First-principles data

Ca/Ta co-substituted Pca2₁ ZrO2 (Ca on 3.12% of cation sites, Ta on 6.25% of cation sites), stress-free, one quasi-random Zr29Ta2CaO64 cell, uniform polarization reversal with oxygen crossing the cation planes, through Pbcm / r2SCAN (remark: the same calculation in r2SCAN+rVV10 missed its lab check; real films switch at far lower fields) / intrinsic switching field from the maximum slope of the energy path, forward 15.2 MV/cm / backward-switching intrinsic E_c, from the steepest gradient of the energy–polarization path 15.4 MV/cm